According to RPBE, Ag lattice diffusion in face-centred cubic Au (remark: the same calculation in r2SCAN missed its lab check) has an E(substitutional Ag) − E(most stable Ag state there) of 0.00 eV and an energy of the Ag–vacancy complex on Au sites above the most stable Ag configuration there of 0.29 eV.